Simulation summary

crystal, space group, system, theory, result
ScTe2, C2/m, -, BEEF-vdW, density of states within about 0.4 eV of the Fermi level 0.387 states/eV per atom
NbMgN2, R-3m, -, HSE06, density of states within about 0.4 eV of the Fermi level 0.264 states/eV per atom
Ni4SrBa3Si4, I4mm, -, BEEF-vdW, density of states within about 0.4 eV of the Fermi level 0.746 states/eV per atom; energy of mixing from BaNiSi and SrNiSi in the P4/nmm structure 0.357 meV/atom
AgZnAu4Cd2Ba2, C222, -, GGA-PBEsol, density of states within about 0.4 eV of the Fermi level 0.416 states/eV per atom; shear modulus (Hill average) 13.45 GPa; Young's modulus (Hill average) 37.70 GPa; highest zone-centre vibration of the computed cell 146.5 cm⁻¹; Poisson's ratio (Hill average) 0.402; longitudinal speed of sound in a polycrystal 2.831 km/s
In6TiHfSc4, I4/mmm, -, PBEsol+SOC, "density of states within about 0.4 eV of the Fermi level 0.909 states/eV per atom; largest spin moment on one atom 0.051 μB; largest orbital moment on one atom, in size 0.001 μB"
SnGaPd, F-43m, -, r²SCAN, density of states within about 0.4 eV of the Fermi level 0.344 states/eV per atom; highest zone-centre vibration of the computed cell 180.6 cm⁻¹
MoN, Pnma, -, HSE06, density of states within about 0.4 eV of the Fermi level 0.279 states/eV per atom
Cu4Ni2Sn3Sb3, R32, +3% biaxial strain in the (11-20) plane, r2SCAN+SOC, density of states within about 0.4 eV of the Fermi level 0.399 states/eV per atom